{"compound": "reaction [Ga(H2O)6]³⁺ + C5H5N ⇌ [Ga(C5H5N)(H2O)5]³⁺ + H2O in aqueous solution", "system": "ligand, in any protonation state: pyridine", "method": "r2SCAN-D4/SMD//B3LYP-D4 with no outer waters", "remark": "the same calculation in ωB97M-V/SMD missed its lab check; the method's mean absolute error on like measurements is 8.8 log units", "base-10 logarithm of the binding constant K at 25 °C": 3.6}
{"compound": "the aqueous equilibrium [Cu(H2O)6]²⁺ + H2P2O7²⁻ ⇌ [Cu(H2P2O7)(H2O)5] + H2O", "system": "ligand, in any protonation state: pyrophosphate", "method": "LC-ωPBE-D3(BJ)/SMD//B3LYP-D4 with no outer waters", "remark": "the same calculation in ωB97M-V/SMD missed its lab check; the method's mean absolute error on like measurements is 8.8 log units", "base-10 logarithm of the binding constant K at 25 °C": 12.9}
{"compound": "reaction [Ru(H2O)6]³⁺ + C2H4N4 ⇌ [Ru(C2H4N4)(H2O)5]³⁺ + H2O in aqueous solution", "system": "ligand, in any protonation state: 3-amino-1,2,4-triazole", "method": "r2SCAN-D4/SMD//B3LYP-D4 with 12 explicit outer waters", "remark": "the same calculation in ωB97M-V/SMD missed its lab check; the method's mean absolute error on like measurements is 1.9 log units", "base-10 logarithm of the binding constant K at 25 °C": 9.9}
{"compound": "the aqueous equilibrium [Sc(H2O)7]³⁺ + C2H4NO2⁻ ⇌ [Sc(C2H5NO2)(OH)(H2O)4]²⁺ + 2 H2O", "system": "ligand, in any protonation state: glycinate", "method": "ωB97M-V/SMD//B3LYP-D4 with 12 explicit outer waters", "remark": "this method missed its lab check; the method's mean absolute error on like measurements is 1.8 log units", "base-10 logarithm of the binding constant K at 25 °C": 8.0, "standard free energy of reaction (ΔG°_r, 25 °C) [kJ mol⁻¹]": -45.7}
{"compound": "complexation equilibrium [Pt(H2O)4]²⁺ + C2H2N3⁻ ⇌ [Pt(C2H3N3)(OH)(H2O)2]⁺ + H2O in water", "system": "ligand, in any protonation state: 1,2,4-triazole", "method": "ωB97M-V/SMD//B3LYP-D4 with no outer waters", "remark": "this method missed its lab check; the method's mean absolute error on like measurements is 8.1 log units", "base-10 logarithm of the binding constant K at 25 °C": 27.2, "standard free energy of reaction (ΔG°_r, 25 °C) [kJ mol⁻¹]": -155.2}
{"compound": "the aqueous equilibrium [Ba(H2O)9]²⁺ + C3H2O4²⁻ ⇌ [Ba(C3H2O4)(H2O)6] + 3 H2O", "system": "ligand, in any protonation state: malonate", "method": "r2SCAN-D4/SMD//B3LYP-D4 with no outer waters", "remark": "the same calculation in ωB97M-V/SMD missed its lab check; the method's mean absolute error on like measurements is 8.8 log units", "base-10 logarithm of the binding constant K at 25 °C": 7.4}
{"compound": "the aqueous equilibrium [Zr(H2O)8]⁴⁺ + F⁻ ⇌ [ZrF(H2O)7]³⁺ + H2O", "method": "ωB97M-V/C-PCM//B3LYP-D4 with no outer waters", "remark": "the same calculation in ωB97M-V/SMD missed its lab check", "base-10 logarithm of the binding constant K at 25 °C": 34.0}
{"compound": "reaction [Co(C2H7NO)(H2O)4]²⁺ + C2H7NO ⇌ [Co(C2H7NO)2(H2O)2]²⁺ + 2 H2O in aqueous solution", "system": "ligand, in any protonation state: ethanolamine", "method": "r2SCAN-D4/SMD//B3LYP-D4 with no outer waters", "remark": "the same calculation in ωB97M-V/SMD missed its lab check; the method's mean absolute error on like measurements is 8.8 log units", "base-10 logarithm of the binding constant K at 25 °C": 5.9}
{"compound": "reaction [Ru(H2O)6]³⁺ + C3H4N2 ⇌ [Ru(C3H4N2)(H2O)5]³⁺ + H2O in aqueous solution", "system": "ligand, in any protonation state: pyrazole", "method": "ωB97M-V/SMD//B3LYP-D4 with no outer waters", "remark": "this method missed its lab check; the method's mean absolute error on like measurements is 8.1 log units", "base-10 logarithm of the binding constant K at 25 °C": 9.7, "standard free energy of reaction (ΔG°_r, 25 °C) [kJ mol⁻¹]": -55.5}
{"compound": "reaction [Fe(H2O)6]³⁺ + C6H5N3 ⇌ [Fe(C6H5N3)(H2O)5]³⁺ + H2O in aqueous solution", "system": "ligand, in any protonation state: benzotriazole", "method": "ωB97M-V/SMD//B3LYP-D4 with no outer waters", "remark": "this method missed its lab check; the method's mean absolute error on like measurements is 8.1 log units", "base-10 logarithm of the binding constant K at 25 °C": 0.2, "standard free energy of reaction (ΔG°_r, 25 °C) [kJ mol⁻¹]": -1.4}
{"compound": "reaction [Au(NH3)2(H2O)2]³⁺ + NH3 ⇌ [Au(NH3)3(H2O)]³⁺ + H2O in aqueous solution", "method": "r2SCAN-D4/SMD//B3LYP-D4 with no outer waters", "remark": "the same calculation in ωB97M-V/SMD missed its lab check; the method's mean absolute error on like measurements is 8.8 log units", "base-10 logarithm of the binding constant K at 25 °C": 17.2}
{"compound": "the aqueous equilibrium [Ga(H2O)6]³⁺ + C2H3N3 ⇌ [Ga(C2H3N3)(H2O)5]³⁺ + H2O", "system": "ligand, in any protonation state: 1,2,3-triazole", "method": "ωB97M-V/SMD//B3LYP-D4 with no outer waters", "remark": "this method missed its lab check; the method's mean absolute error on like measurements is 8.1 log units", "base-10 logarithm of the binding constant K at 25 °C": 1.4, "standard free energy of reaction (ΔG°_r, 25 °C) [kJ mol⁻¹]": -8.0}
{"compound": "[Pd(H2O)4]²⁺ + C3H4N2 ⇌ [Pd(C3H4N2)(H2O)3]²⁺ + H2O in water", "system": "ligand, in any protonation state: imidazole", "method": "DLPNO-CCSD(T)/CBS//B3LYP-D4 plus ωB97M-V/SMD solvation with no outer waters", "remark": "the same calculation in ωB97M-V/SMD missed its lab check; the method's mean absolute error on like measurements is 9.5 log units", "base-10 logarithm of the binding constant K at 25 °C": 14.1}
{"compound": "conversion of [Pb(H2O)6]²⁺ to dissolved [Pb(C2H6O7P2)(H2O)3] in water with uptake of one C2H6O7P2²⁻ and loss of 3 H2O", "system": "ligand, in any protonation state: 1-hydroxyethane-1,1-diphosphonate", "method": "r2SCAN-D4/SMD//B3LYP-D4 with 12 explicit outer waters", "remark": "the same calculation in ωB97M-V/SMD missed its lab check; the method's mean absolute error on like measurements is 1.9 log units", "base-10 logarithm of the binding constant K at 25 °C": 6.3}
{"compound": "the aqueous equilibrium [Cu(H2O)4]⁺ + C7H5N2⁻ ⇌ [Cu(C7H6N2)(OH)] + 3 H2O", "system": "ligand, in any protonation state: benzimidazole", "method": "r2SCAN-D4/SMD//B3LYP-D4 with no outer waters", "remark": "the same calculation in ωB97M-V/SMD missed its lab check; the method's mean absolute error on like measurements is 8.8 log units", "base-10 logarithm of the binding constant K at 25 °C": 19.1}
{"compound": "the aqueous equilibrium [Au(H2O)2]⁺ + C6H5N3 ⇌ [Au(C6H5N3)(H2O)]⁺ + H2O", "system": "ligand, in any protonation state: benzotriazole", "method": "PBE0-D3(BJ)/SMD//B3LYP-D4 with no outer waters", "remark": "the same calculation in ωB97M-V/SMD missed its lab check; the method's mean absolute error on like measurements is 8.8 log units", "base-10 logarithm of the binding constant K at 25 °C": 11.1}